tetragonal ruthenium dioxide (RuO2) (No. 136), rutile type, tensile loading in the [001] direction, transverse and shear stresses relaxed by r²SCAN (remark: past the first instability in r2SCAN) → transverse strain perpendicular to the loading direction and to [100] at 15% tensile strain -3.5 %, transverse strain perpendicular to the loading direction and to [100] at 17.5% tensile strain -3.8 %, transverse strain perpendicular to the loading direction and to [100] at 20% tensile strain -4.1 %, transverse strain perpendicular to the loading direction and to [100] at 21.2% tensile strain -4.2 %, transverse strain perpendicular to the loading direction and to [100] at 22.5% tensile strain -4.3 %, transverse strain perpendicular to the loading direction and to [100] at 23.8% tensile strain -4.4 %
antiferrodistortive strontium titanate, substitutional Mn on the Ti site, spin magnetic moments of 3 and 4 μB in charge states 0 and -1, respectively by r²SCAN (remark: depends on the cell's size; may include a distortion of the host itself; from an extrapolated curve; such values missed their lab check) → lattice relaxation energy in charge state -1, starting from the relaxed structure of charge state 0 1.13 eV, Huang–Rhys factor in charge state -1, starting from the geometry of charge state 0 35
reactant complex (RC) for the ligand-exchange reaction ReF6 + Al(C2H5)3 → Re(C2H5)F5 + Al(C2H5)2F in the gas phase, spin-1/2 state by ωB97M-V//ωB97X-D3(BJ) (remark: not checked against measurements; strong spin-orbit coupling is left out) → ΔH(298 K) relative to separated reactants -21.4 kJ mol⁻¹
wurtzite GaN (P63mc), Sc on Ga's site next to a vacancy of Ga, in its lowest form at each charge by HSE06 (remark: not checked against measurements) → Fermi level above EV at which the stable charge state changes between -1 and -2, for a hydrostatic volume change of -1.5% 1.851 eV, Fermi level above EV at which the stable charge state changes between -1 and -2, for a hydrostatic volume change of +1.5% 1.831 eV, Fermi level above EV at which the stable charge state changes between -1 and -2, with -2% biaxial strain in the (001) plane 1.834 eV, Fermi level above EV at which the stable charge state changes between -1 and -2, with +2% biaxial strain in the (001) plane 1.713 eV, Fermi level above EV at which the stable charge state changes between -1 and -2, for the lowest-energy defect orientation at -1% strain under uniaxial stress along [100] 1.794 eV, Fermi level above EV at which the stable charge state changes between -1 and -2, for the lowest-energy defect orientation at +1% strain under uniaxial stress along [100] 1.795 eV
amorphous phase of La2Si2O7, reaction Si-O + NH3 → Si-NH2 + H-O of one molecule with one Si-O bond, one scissile bond of 1.64 Å chosen for a low-energy product, 4 O around the attacked Si, 1 Si and 2 La around the leaving O at 86° and 165° to the scissile bond by rev-vdW-DF2 on r2SCAN+rVV10 geometries (remark: the same calculation in r2SCAN+rVV10 missed its lab check on reaction energies; a learned potential made the glass; other bonds change too; the search is unsure in glasses with a metal) → ΔE_rxn (vs. free molecule + empty glass, negative = favourable) -0.13 eV
interstitial H at the (110) twin boundary in monoclinic HfO2, charge +1, one solute atom per 1.15 nm² by DD-PBE0 (remark: not checked against measurements; no finite-size charge correction) → E_seg at the most stable site, relative to a bulk HfO2 interstitial site (negative = bound) -0.26 eV
Ru(Me-amd)2(CO)2 adsorbed on Ru(0001), Me-amd: N,N'-dimethylacetamidinate by rev-vdW-DF2 → ΔZPVE on adsorption 0.03 eV, adsorption-induced work function change at a coverage of one adsorbate per 1.59 nm² -1.15 eV
alpha-aluminum fluoride, substitutional Bi on the Al site by G0W0 from r2SCAN + r2SCAN relaxation energies (remark: spin-orbit coupling matters here, and is left out; an unsure finite-size correction; a charge may not be stable; the host's gap may be too narrow; not converged with the cell's size; not checked against measurements) → (-1/-2) double acceptor level above the valence band 11.23 eV
clean β-Ga2O3(010) slab, surface Ga atom (bonded to 3 O, and to F of the adsorbate; 0.2 Å below the adsorbate-free surface's top heavy atom; one of 2 alike) beside reacted MoF6 (split into F4Mo (on Ga and O) and 2 × F (on Ga)), adsorbate coverage of 0.73 per nm² by r2SCAN+rVV10 (remark: the surface is metastable, as it has a lower form; other products may be lower) → shortest Ga–O bond length 1.75 Å, longest Ga–O bond length 1.88 Å, length of the Ga-F bond to the adsorbed species 1.94 Å
Q³ α-cristobalite SiO2(101) surface (4.9 SiOH nm⁻²), band of the O-H stretch of weakly hydrogen-bonded OH bonded to Si (the lower in wavenumber of 2 such; one mode per cell) at the reacting site after the step O-SiMe3* + MoO2Cl2 → O-MoO2Cl* + SiMe3Cl (earlier: SiMe3(NMe2) binds at O-H and loses NMe2 as HNMe2), simulation cell of 1.6 nm² by rev-vdW-DF2 (remark: the product may have lower forms) → mean internuclear distance r of the bonds taking part in the stretch 0.977 Å
CH4 on the (2×2) reconstruction of GaAs(100) with mixed As-S dimers on top, molecularly adsorbed at 0.78 per nm² by r2SCAN+rVV10 (remark: not checked against measurements) → Ead (negative values indicate attraction to the surface) -0.20 eV
amorphous phase of ZnSnO3, reaction Sn-O + H2O → Sn-OH + H-O of one molecule with one Sn-O bond, one Sn–O bond (2.02 Å, chosen for a low saddle-point energy), Sn under attack 5-fold coordinated by O, leaving O shared by 1 Zn and 2 Sn at 117° and 141° to the bond by PBE0-D3(BJ) on r2SCAN+rVV10 geometries (remark: not checked against measurements; a learned potential made the glass; other bonds change too; the search is unsure in glasses with a metal; the energy may include a settling of the glass) → energy of the unreacted molecule adjacent to the bond vs. the isolated molecule and guest-free glass -0.12 eV